CaAgSb (calcium silver antimonide) (Pnma) (T/K = 300) was studied in DFT-r2SCAN, where its single-grain lattice thermal conductivity κl (a axis, 100 nm grain) equals 0.53 W/(m K), its grain-interior phonon thermal conductivity parallel to b at 100 nm grain size equals 0.50 W/(m K) and its grain-interior phonon thermal conductivity parallel to c at 100 nm grain size equals 0.52 W/(m K).

In₂AlCrO₆ (indium aluminum chromium oxide) (R3) (T/K = 300) was studied in r2SCAN+U, where its 50% quantile of the κL-weighted phonon frequency distribution equals 71 cm^-1 and its 90% quantile of the κL-weighted phonon frequency distribution equals 132 cm^-1.

Electrons in Sb2Te3 (C2/m) was studied in HSE06+SOC, where its Seebeck coefficient at room temperature and a carrier concentration of 1e+18 cm⁻³ equals -377 μV/K, its Seebeck coefficient at room temperature and a carrier concentration of 1e+19 cm⁻³ equals -202 μV/K, its Seebeck coefficient at room temperature and a carrier concentration of 1e+20 cm⁻³ equals -72 μV/K and its Seebeck coefficient at room temperature and a carrier concentration of 1e+21 cm⁻³ equals -22 μV/K.

GeSiON2 (P21) was studied in DFT-r2SCAN, where its highest longitudinal-optic (LO) polar mode frequency equals 1120 cm^-1.